Simulation summary

r²SCAN+rVV10 gives a surface Si atom (bonded to Si and 2 Ge, and to As of the adsorbate; 0.7 Å below the adsorbate-free surface's top heavy atom) beside intact adsorbed AsH3 on bare Si0.5Ge0.5(100), with buckled dimers (p(2×2)) (coverage 0.82 per nm²) (remark: one random arrangement of the alloy; at best metastable, as a reacted form is lower) a bond length Si-Si of 2.35 Å, a shortest bond length Si-Ge of 2.41 Å, a longest bond length Si-Ge of 2.51 Å and a bond length Si-As (to the adsorbate) of 2.42 Å.